Simulation summary

Task: estimate the DD-PBE0 on HSE06 geometries result for a defect pair of vanadium replacing silicon and magnesium replacing silicon in 4H-SiC (4H polytype, charge 0, spin 1/2, on the hexagonal site of Si and the quasi-cubic site of Si, about C1 symmetry, nucleus: C with 4 Si at 1.88 to 1.90 Å, 2.89 Å from the atom with the most spin).
Answer: A_iso(¹³C) 10.6 MHz, dipolar ¹³C hyperfine coupling constant T (A∥ = a_iso + 2T) 9.37 MHz and Voronoi spin population of the atom 0.082 electrons

Task: estimate the DD-PBE0 on HSE06 geometries result for B on C's site next to O on C's site in C in Fd-3m (charge 0, spin 1/2, about Cs symmetry, nucleus: C with 4 C at 1.53 to 1.54 Å, 3.71 Å from the atom with the most spin, mean of 2 alike).
Answer: A_iso(¹³C) 11.3 MHz, dipolar ¹³C hyperfine coupling constant T (A∥ = a_iso + 2T) 1.39 MHz and Voronoi spin population of the atom 0.010 electrons